Calculated properties

1. Zn3CaSeTeS2 (Pmm2): DFT-HSE06 calculated smallest direct gap 2.001 eV, shear modulus (Hill average) 17.43 GPa, Young's modulus (Hill average) 47.20 GPa, Poisson's ratio (Hill average) 0.354, longitudinal speed of sound in a polycrystal 4.329 km/s, transverse speed of sound in a polycrystal 2.056 km/s
2. Ti2Cr (Cmcm), -1.5% biaxial strain in the (001) plane, other dimensions held: DFT-r2SCAN density of states within about 0.2 eV of the Fermi level 1.238 states/eV per atom, energy relative to the unstrained cell 6.623 meV/atom, mean in-plane stress, positive in tension -5.019 GPa
3. Zn2MgSe3 (Cmc21): DFT-PBEsol hole mass (harmonic mean over directions) 0.336 m_e, shear modulus (Hill average) 21.84 GPa, Young's modulus (Hill average) 58.24 GPa, Poisson's ratio (Hill average) 0.334, longitudinal speed of sound in a polycrystal 4.361 km/s
4. Ti4Ag (I4/mmm): HISS volume 17 Å³/atom
5. SrPdP (I41md), -1.5% uniaxial strain along [100]: DFT-r2SCAN (remark: without LO-TO splitting) highest zone-center phonon 306 cm-1
6. ordered Mg0.5Hg0.5Te (Pmn21): DFT-r2SCAN volume 35 Å³/atom
7. Cu4Zn5 (I4/mmm), lattice fixed to that of Au5Cu4: DFT-HSE06 (remark: doubtful: it relaxed to a cell whose proportions differ from the given one's by over 8%) density of states within about 0.2 eV of the Fermi level 0.228 states/eV per atom
8. AlK2F6 (P-3m1): DFT-HSE06 volume 14 Å³/atom